First-principles data

Task: estimate the r2SCAN+rVV10, against HSE06's band edges result for P on S's site in Cd5Se4S (P3m1).
Answer: EC − ED 1.51 eV, acceptor level above the VBM 0.43 eV and energy separation between the deepest defect level and the nearest band edge 0.43 eV